Calculations on Ti substituting for Ga ($\mathrm{Ti_{Ga}}$) in ZnInGaO$_{4}$ in R3m (ordered structure, charge state +1, phonon-carrier scattering neglected, defect concentration 1×10²⁰ cm⁻³, directionally averaged) with PBEsol (partly with r2SCAN force constants) + T-matrix and Boltzmann transport (remark: the same calculation in r2SCAN missed its lab check on dopants that give free carriers; the defect's scattering is probably a little low; the real, disordered material conducts heat much less well; probably a little high, from the phonon mesh) yield a reduction of the lattice thermal conductivity at 300 K of 3.0 % and an added thermal resistivity at 300 K of 1.3 m K/kW.
Calculations on the N vacancy ($\mathrm{V_{N}}$) in GaN (charge 0, spin 1/2, about Cs symmetry, nucleus: Ga with 3 N at 1.95 to 1.96 Å, with the most spin) with PBEsol on HSE06 geometries yield a quadrupole coupling eQVzz/h of ⁶⁹Ga of 29.6 MHz and a net spin on the atom (in its Voronoi cell) of 0.131 electrons.
With ωB97M-V//ωB97X-D3(BJ), we obtain for gaseous AsH2(SiH3) (name: (silyl)arsine) (remark: not checked against measurements) a vertical ionization energy of 9.70 eV and an adiabatic ionization energy of 8.87 eV.
With RPBE//r2SCAN+rVV10, we obtain for the removal of one surface atom as TiCl4(g) on TiN(111), with a full layer of O in the places of the next N, after adsorbing 9.7 Cl per nm² (0.93 nm² supercell) (remark: not checked against measurements; a rebuilt layer, which a real surface needn't reach; an upper bound) a removal energy (at the easiest site found, with any ligands taken from the surface) of 1.82 eV.
Calculations on an In atom (bonded to 6 O; 3.98 Å from the defect) at an O vacancy holding two H (charge 0; as two H on metals; the missing O was bonded to 2 In and 2 Zn; nearest metals Zn at 1.9 Å, In at 2.1 Å, In at 2.2 Å, Zn at 3.0 Å and Zn at 3.3 Å) in a-In-Zn-O (cation ratio In:Zn = 1:2) with HSE06 on r2SCAN geometries (remark: such values missed their lab check, which had only other elements; a learned potential made the glass) yield a quadrupole coupling C_Q of ¹¹⁵In of -59 MHz.
With LAK on r2SCAN geometries, we obtain for an O atom (bonded to 1 In and 3 Ga; 3.79 Å from the defect) at an O vacancy (charge +2; the missing O was bonded to 3 In and 1 Ga; nearest metals Ga at 2.1 Å, In at 2.4 Å, In at 2.6 Å, Ga at 3.2 Å and In at 3.3 Å) in a-In-Ga-O (cation ratio In:Ga = 2:1) (remark: such values missed their lab check; a learned potential made the glass) a quadrupole coupling C_Q of ¹⁷O of -2.30 MHz.
Calculations on the gas-phase protolysis HfCl4 + CH3OH → Hf(CH3O)Cl3 + HCl with CCSD(T)//ωB97X-D3(BJ) (remark: the same calculation in ωB97M-V missed its lab check on transition metals' reaction enthalpies) yield a reaction enthalpy at 298 K of -9.2 kJ/mol.
Calculations on ScCuGe in P$\bar{6}$2m (r2SCAN-optimized geometry) with DFT-r2SCAN yield a product ρλ of resistivity and mean free path (constant mean free path, along a) of 82.9 ×10⁻¹⁶ Ω m², a product ρλ of resistivity and mean free path (constant mean free path, along c) of 33.7 ×10⁻¹⁶ Ω m² and a product ρλ of resistivity and mean free path (constant mean free path, from the conductivity's mean over directions) of 55.8 ×10⁻¹⁶ Ω m².
Calculations on the As interstitial ($\mathrm{As_{i}}$) in ferroelectric orthorhombic HfO$_{2}$ with DFT-HSE06 (remark: a lower state may be missing; not converged with the cell's size; the host's gap may be too narrow; this method missed its lab check) yield a transition level above valence band (+3/+1) of 3.15 eV and a transition level below conduction band (+3/+1) of 2.92 eV.
Calculations on Ag substituting for Zn ($\mathrm{Ag_{Zn}}$) in ZnO (M$_{tot}$ = 2 μ_B at q = +1, M$_{tot}$ = 1 μ_B at q = 0) with HISS (remark: such values missed their lab check) yield an emission width at 0 K (electron capture at charge +1) of 0.37 eV.
Calculations on acid hydrolysis of the Si–N bond in the silicon nitride cluster model SiF$_{3}$-NH$_{2}$ by H$_{3}$O⁺ in aqueous solution (1 M etchant, 3 more waters treated explicitly, associative channel) with ωB97M-V/C-PCM//B3LYP-D4 (remark: this method missed its lab check; the change with temperature is unreliable; probably too high, as the hydronium must stay beside the bond; ωB97M-V's Si-N barriers are far below those from measured etch rates) yield a log10 of the Eyring rate per bond in s⁻¹ (80 °C, 1 mol/L of etchant) of 0.5 and a log10 of the Eyring rate per bond in s⁻¹ (160 °C, 1 mol/L of etchant) of 0.9.
Calculations on [BiCl$_{2}$(H$_{2}$O)$_{6}$]⁺ in aqueous solution (dodecahedral ligand environment, total spin 0) with ωB97M-V/SMD//B3LYP-D4 with no outer waters yield a Wiberg bond order from Bi to Cl of 0.58, a lowest Wiberg bond order from Bi to water of 0.13 and a highest Wiberg bond order from Bi to water of 0.21.
With r2SCAN + Boltzmann transport with a constant mean free path, we obtain for Li$_{2}$La$_{2}$Si$_{3}$ in Cmcm (structure optimized with r2SCAN, axes chosen so that b > c > a) (remark: this method missed its lab check; the mean Hall coefficient's sign depends on the scattering that is assumed; the bands' parts of the mean Hall coefficient nearly cancel, so unequal scattering could change even its sign; so anisotropic that a polycrystal's value can lie far from the mean) an ordinary weak-field Hall coefficient at 295 K (negative if electron-like) (field along a) of -42.0 ×10⁻¹⁰ m³/C, an ordinary weak-field Hall coefficient at 295 K (negative if electron-like) (field along b) of 7.85 ×10⁻¹⁰ m³/C, an ordinary weak-field Hall coefficient at 295 K (negative if electron-like) (field along c) of 9.22 ×10⁻¹⁰ m³/C and an ordinary weak-field Hall coefficient at 295 K (negative if electron-like) (averaged over directions) of -8.32 ×10⁻¹⁰ m³/C.
Calculations on a Be substitutional ($\mathrm{Be_{Co}}$) in hcp Co in P6$_{3}$/mmc with RPBE yield a local moment on the solute of -0.1 μB and a change in the total moment from the defect of -2.3 μB.
Calculations on a Zn vacancy near the buried interface between amorphous HfO$_{2}$ (top) and amorphous InGaZn$_{4}$O$_{7}$ (bottom) (a-InGaZn$_{4}$O$_{7}$ side of interface 1, d = 2.2 Å) with HISS (remark: one site in one model; shallow levels aren't counted; the defect moves or rebonds away from this site; includes a wider rearrangement of the stack) yield a stable charge with the Fermi level at the VBM of amorphous InGaZn4O7 of 2 e and a stable charge with the Fermi level at the CBM of amorphous InGaZn4O7 of -2 e.
With transition-state theory on ωB97M-V//r2SCAN+rVV10, we obtain for the reaction O-[C3H9Si]* + MoO2Cl2 → O-MoOCl2(O[C3H9Si])* at a full inhibitor layer of (dimethylamino)trimethylsilane (bound by SiMe3(NMe2) + H* → SiC3H9* + C2H7N; 2.7 per nm²), less one molecule per cell, on amorphous MoO$_{3}$ with 4.1 OH/nm² (model of the native oxide on Mo) (A = 1.46 nm², P = 10 Pa) (remark: not checked against measurements; from a constrained structure, not a true saddle; one patch of a glass that a learned potential made; with estimated vibrations) a log10 of the rate constant of the reaction from the adsorbed state in s⁻¹ (400 °C) of -5.4.
Calculations on a freestanding (11$\bar{2}$0) thin film (t = 1.78 nm) of Os in P6$_{3}$/mmc (13 ML, T = 300 K, I ∥ [0001], atomic-sphere projection) with DFT-r2SCAN (remark: the relaxation wasn't fully converged; magnetic here, unlike the bulk, perhaps spuriously; functionals differ widely on its moments) yield a share of the ballistic conductance (layer 7 from the top) of 6.7 %.
Calculations on an O atom (bonded to 3 In and 1 Zn; to 2 In and 1 Zn without the defect; 2.83 Å from the defect) at interstitial H (charge +1; as a hydroxyl; nearest metals Zn at 2.2 Å, Ga at 2.5 Å, Ga at 2.8 Å, Zn at 2.8 Å and In at 3.0 Å) in amorphous In-Ga-Zn oxide (In:Ga:Zn = 3:1:2) with LAK on r2SCAN geometries (remark: such values missed their lab check; a learned potential made the glass) yield a quadrupole coupling C_Q of ¹⁷O of -2.95 MHz.
Calculations on Sn substituting for As ($\mathrm{Sn_{As}}$) in InAs (q = -1, defect density 1×10²⁰ cm⁻³, without phonon-carrier scattering) with PBEsol (partly with r2SCAN force constants) + T-matrix and Boltzmann transport (remark: the same calculation in r2SCAN missed its lab check on dopants that give free carriers; the host's gap nearly or wholly closes in this functional) yield a lattice thermal conductivity at 300 K (with only the defect's mass change) of 19.1 W/(m K).
Calculations on the reaction O-H* + Si(OH)(OtBu)3 → O-Si(OH)(OtBu)2* + tBuOH (Si(OH)(OtBu)3 = tris(tert-butoxy)(hydroxy)silane) on methyl-terminated amorphous SiO$_{2}$ with residual OH (2.8 Si-CH$_{3}$ and 1.4 OH per nm²), a model of SiOCH (surface cell area 1.45 nm²) with rev-vdW-DF2//r2SCAN+rVV10 (remark: not checked against measurements; one patch of a glass that a learned potential made; the slab may have a lower form) yield a reaction energy (from the separated reactants to the adsorbed products) of -0.97 eV, a reaction energy (from the separated reactants to the separated products) of -0.49 eV, a reaction energy (from the separated reactants to the separated products, with the surface annealed) of -0.65 eV and a desorption energy of the gaseous product of 0.48 eV.
With DFT-PBEsol, we obtain for Ca-Zr co-doped wurtzite Al$_{0.75}$Sc$_{0.25}$N with 4.17% Ca and 4.17% Zr on the cation sites (zero external stress, random alloy modelled by one Al$_{32}$Sc$_{12}$Zr$_{2}$Ca$_{2}$N$_{48}$ SQS) a static permittivity perpendicular to c (at fixed strain) of 10.19 and a static permittivity along c (at fixed strain) of 14.02.
With r2SCAN + Boltzmann transport with a constant mean free path, we obtain for Ta$_{3}$Ga$_{2}$ in P4/mbm (r2SCAN-optimized geometry) (remark: this method missed its lab check; so anisotropic that a polycrystal's value can lie far from the mean) an apparent carrier density from the size of the mean Hall coefficient at 295 K of 2.71 ×10²² cm⁻³ and a Hall mobility at 295 K per nm of mean free path of 1.21 cm²/(V s).
With B2GP-PLYP-D3(BJ)//ωB97X-D3(BJ), we obtain for gaseous ZnCl(OiPr) (name: chloro(isopropoxo)zinc) (remark: not checked against measurements; the ion is at best metastable) an adiabatic ionization energy of 9.48 eV.
With r2SCAN + transition-state theory with a kT/h prefactor, we obtain for N-vacancy defect near the interface between Si$_{3}$N$_{4}$ and Si(001) (2.1 Å into the amorphous Si3N4 from interface 1, total charge +2, reaction: H in the N vacancy → the vacancy + H on a nearby anion) (remark: one path at one site in one model; not checked against measurements) a log10 of the zero-point-corrected forward rate per second (at 125 °C) of -6.8 and a log10 of the zero-point-corrected forward rate per second (at 400 °C) of 1.5.